DFT results

With r²SCAN, we obtain for a B27 FeB(001) slab (4.0 Å film) a net magnetic moment of 1.1 μB/atom.

With r²SCAN, we obtain for a neutral magnesium-on-manganese antisite defect (Mg_{Mn}) in rhombohedral MgMnC₂O₆ [R-3, rhombohedral] (40-atom cell) a net spin moment of the cell of 15 μB and a largest spin moment on one atom of 4.455 μB.

Calculations on a cubic Mn₄GeS₈(001) slab [F-43m, cubic] (4.6 Å film) with LDA yield a net magnetic moment of 1.2 μB/atom.

Calculations on a neutral missing sulfur atom (v_{S}) (site 1 of 3) in rhombohedral Pt₂S₃ [R-3m, rhombohedral] (30-atom cell) with r2SCAN+D3(BJ)+SOC yield a density of states within about 0.4 eV of the Fermi level of 0.304 states/eV per atom.

With r²SCAN, we obtain for tin at the arsenic position (Sn_{As}) in tetragonal ZrNi₅As [P4/mmm, tetragonal] (1 in 4) a substitution energy of 1.2 eV.

With GAM, we obtain for a tetragonal Na₃CrO₄(100) slab [I-42m, tetragonal] (12.5 Å film) a density of states within about 0.2 eV of the Fermi level of 0.574 states/eV per atom, a spin polarisation near the Fermi level of 99.45 % and a largest spin moment on one atom of 1.391 μB.

With HSE06, we obtain for monoclinic La₂PdRh [Pm, monoclinic] a volume of 25 Å³/atom.

Calculations on sulfur at the boron position (S_{B}) in monoclinic WB [C2/c, monoclinic] (1 in 14) with PET-MAD-S 1.6 (machine-learned potential) yield a substitution energy of 4.4 eV.

Calculations on phosphorus at the nitrogen position (P_{N}) (next to 3 Al and 3 Sc) in rhombohedral Sc₂In₂Al₃N₇ [R-3m, rhombohedral] (4.76% P) with HSE06 yield a calculated widest gap near the Fermi level of 2.007 eV and a calculated gap between filled and empty levels of 2.007 eV.

With HSE06+D3(BJ), we obtain for monoclinic ordered Bi₂Se₀.₅STe₁.₅ [Pm, monoclinic] a calculated band gap of 0.6 eV.

Calculations on tetragonal ScSbSe [P4/nmm, tetragonal] with GGA-PBEsol yield a bulk modulus of 61 GPa.

With TASK, we obtain for antimony at the sulfur position (Sb_{S}) (site 4 of 5) in triclinic ordered W₀.₇₅Mo₀.₂₅S₁.₂₅Te₀.₇₅ [P1, triclinic] (1 in 10) a calculated widest gap near the Fermi level of 0.869 eV and a calculated gap between filled and empty levels of 0.000 eV.

With GGA-PBEsol, we obtain for a neutral iridium-on-platinum antisite defect (Ir_{Pt}) in rhombohedral Mo₃IrPtAl₃ [R3, rhombohedral] (32-atom cell, from the pure elements) a formation energy of 0.0 eV.

Calculations on trigonal Cs₂LiCrI₆ [P-3m1, trigonal] with PBEsol+DMFT yield a largest lasting moment of a d shell in the paramagnet of 3.388 μB and a largest instantaneous moment of a d shell of 3.565 μB.

With GGA-PBEsol, we obtain for tetragonal CrMn₂Ga [P4/mmm, tetragonal] (remark: doubtful) a net magnetic moment of 0.2 μB/atom.

Calculations on tetragonal Nb₅W₂ [I4/mmm, tetragonal] with GGA-PBEsol yield a lowest optical phonon at the zone centre (negative if imaginary) of 56.98 cm⁻¹.